- Na2TlIrCl8 (sodium thallium iridium chloride) (P2/m, #10): r2SCAN+rVV10 shifted to the HSE06 gap refractive index at 589 nm (at 27° from c) 2.03, refractive index at 589 nm (at 30° from a) 2.16, refractive index at 589 nm (along b) 2.70
- C14H20N6O8S2Zn (P-1, #2): r2SCAN+rVV10 shifted to the HSE06 gap refractive index at 589 nm (at 16° from a) 1.58, refractive index at 589 nm (at 29° from b) 1.91, refractive index at 589 nm (at 31° from c) 2.38
- RbLiTiSe3 (C2/c): r2SCAN+rVV10 shifted to the HSE06 gap refractive index at 589 nm (at 40° from a) 2.34, refractive index at 589 nm (along b) 2.95, refractive index at 589 nm (at 30° from c) 3.54
- SrTe2 (strontium telluride) (I4/mcm, #140): r2SCAN+rVV10 shifted to the HSE06 gap refractive index at 589 nm (across c) 4.06, refractive index at 589 nm (along c) 2.62
- Co3Se4O10Cl2 (C2/m): r2SCAN+U shifted to the HSE06 gap refractive index at 589 nm (at 28° from c) 1.84, refractive index at 589 nm (along b) 2.01, refractive index at 589 nm (at 45° from a) 2.05
- α-ErLiO2: r2SCAN shifted to the HSE06 gap refractive index at 589 nm (across c) 1.85, refractive index at 589 nm (along c) 1.87
- Tl2SrHgBr6 (R3): r2SCAN+rVV10 shifted to the HSE06 gap refractive index at 589 nm (across c) 2.11, refractive index at 589 nm (along c) 2.05
- K3Dy2HoSe6 (C2/m): r2SCAN+rVV10 shifted to the HSE06 gap refractive index at 589 nm (perpendicular to the ab plane) 2.30, refractive index at 589 nm (along a) 2.47, refractive index at 589 nm (along b) 2.47
- Na2Pb3Te4 (C2/m): r2SCAN shifted to the HSE06 gap + SOC refractive index at 589 nm (at 60° from c) 3.55, refractive index at 589 nm (along b) 4.48, refractive index at 589 nm (at 22° from a) 4.98
- C20H14ClNO4 (P-1, #2): r2SCAN+rVV10 shifted to the HSE06 gap refractive index at 589 nm (at 31° from b) 1.72, refractive index at 589 nm (at 20° from a) 1.89, refractive index at 589 nm (at 35° from c) 2.14
- Na2CoPdO4 (sodium cobalt palladium oxide) (P2/m, #10): r2SCAN+U shifted to the HSE06 gap refractive index at 589 nm (perpendicular to the ab plane) 2.18, refractive index at 589 nm (along b) 2.56, refractive index at 589 nm (along a) 2.93
- Pr3Si6N11 (P4bm, #100): r2SCAN shifted to the HSE06 gap refractive index at 589 nm (across c) 2.28, refractive index at 589 nm (along c) 2.22
- C5H9N2O8Tb (C2221, #20): r2SCAN+rVV10 shifted to the HSE06 gap refractive index at 589 nm (along a) 1.61, refractive index at 589 nm (along b) 1.63, refractive index at 589 nm (along c) 1.57
- Ca2NiNb2O8 (calcium nickel niobium oxide) (C2/c, #15): r2SCAN+U shifted to the HSE06 gap refractive index at 589 nm (at 19° from a) 2.12, refractive index at 589 nm (along b) 2.14, refractive index at 589 nm (at 20° from c) 2.17
- CsCuPdF5 (cesium copper palladium fluoride) (Imma, #74): r2SCAN shifted to the HSE06 gap refractive index at 589 nm (along a) 1.67, refractive index at 589 nm (along b) 1.75, refractive index at 589 nm (along c) 1.75
- CsTiS2 (cesium titanium sulfide) (Ama2, #40): r2SCAN+rVV10 shifted to the HSE06 gap refractive index at 589 nm (along a) 2.51, refractive index at 589 nm (along b) 2.03, refractive index at 589 nm (along c) 1.96
- Mg2FeO5B (Pbam, #55): r2SCAN+U shifted to the HSE06 gap refractive index at 589 nm (along a) 1.87, refractive index at 589 nm (along b) 1.85, refractive index at 589 nm (along c) 1.92; vs expt.: refractive index 1.985 (ludwigite, at 589 nm, greatest principal value), refractive index 1.85 (ludwigite, at 589 nm, least principal value)
- SrPtWO6 (strontium platinum tungsten oxide) (P312, #149): r2SCAN shifted to the HSE06 gap refractive index at 589 nm (across c) 2.36, refractive index at 589 nm (along c) 2.08
- β-Hf2O9P2: r2SCAN shifted to the HSE06 gap refractive index at 589 nm (along a) 1.69, refractive index at 589 nm (along b) 1.81, refractive index at 589 nm (along c) 1.77
- RuAmMgSrO6 (Pc, #7): r2SCAN shifted to the HSE06 gap refractive index at 589 nm (along c) 2.87, refractive index at 589 nm (along b) 3.01, refractive index at 589 nm (perpendicular to the bc plane) 3.31
- Tl3BSe3 (P21/m): r2SCAN shifted to the HSE06 gap + SOC refractive index at 589 nm (at 28° from c) 3.40, refractive index at 589 nm (along b) 4.06, refractive index at 589 nm (at 35° from a) 4.19
- Ta2Pt3S8 (Pbam): r2SCAN shifted to the HSE06 gap refractive index at 589 nm (along a) 3.54, refractive index at 589 nm (along b) 3.86, refractive index at 589 nm (along c) 2.95
- SrCa2PdO5 (strontium calcium palladium oxide) (Immm, #71): r2SCAN shifted to the HSE06 gap refractive index at 589 nm (along a) 2.73, refractive index at 589 nm (along b) 2.22, refractive index at 589 nm (along c) 2.48
- CeNi(PO4)2 (P-3m1): r2SCAN+U shifted to the HSE06 gap refractive index at 589 nm (across c) 2.30, refractive index at 589 nm (along c) 2.22
- C16H22N8O (C2, #5): r2SCAN+rVV10 shifted to the HSE06 gap refractive index at 589 nm (along b) 1.57, refractive index at 589 nm (at 31° from c) 1.86, refractive index at 589 nm (at 59° from a) 1.97
- Rb2PbRhCl8 (rubidium lead rhodium chloride) (P-1, #2): r2SCAN+rVV10 shifted to the HSE06 gap refractive index at 589 nm (at 8° from b) 1.21, refractive index at 589 nm (at 13° from a) 1.98, refractive index at 589 nm (at 26° from c) 2.10
- BaCuGaF6 (barium copper gallium fluoride) (C2, #5): r2SCAN shifted to the HSE06 gap refractive index at 589 nm (at 25° from a) 1.50, refractive index at 589 nm (at 22° from c) 1.53, refractive index at 589 nm (along b) 1.53
- FeBaAtO6 (P312, #149): r2SCAN+U shifted to the HSE06 gap refractive index at 589 nm (across c) 2.18, refractive index at 589 nm (along c) 2.00
- MgTa2Co3Sb3 (magnesium tantalum cobalt antimonide) (Cc, #9): r2SCAN shifted to the HSE06 gap refractive index at 589 nm (at 16° from c) 5.39, refractive index at 589 nm (along b) 5.45, refractive index at 589 nm (at 36° from a) 5.53
- C8H6ClF3N2O4 (P-1, #2): r2SCAN+rVV10 shifted to the HSE06 gap refractive index at 589 nm (nearly perpendicular to the bc plane) 1.51, refractive index at 589 nm (at 53° from b) 1.77, refractive index at 589 nm (at 25° from c) 1.90
- CaLi2GeO4 (I-42m, #121): r2SCAN shifted to the HSE06 gap refractive index at 589 nm (across c) 1.75, refractive index at 589 nm (along c) 1.77
- K4CeY3Se8 (potassium cerium yttrium selenide) (R-3m, #166): r2SCAN+rVV10 shifted to the HSE06 gap refractive index at 589 nm (across c) 2.19, refractive index at 589 nm (along c) 2.08